| Compound | Space group | System | Method | Remark | Formation energy E_f [eV] |
|---|---|---|---|---|---|
| monoclinic In4Al2As5Sb | Cm | neutral Sb_As center (site 4 of 5), 36-atom cell, from the pure elements | RPBE+D3 | doubtful: it includes the strain energy of another functional's geometry | 0.6 |
| hexagonal WMoS4 | P-6m2 | neutral V_Mo center, 24-atom cell, from the pure elements | rVV10 | doubtful: it includes the strain energy of another functional's geometry | 6.1 |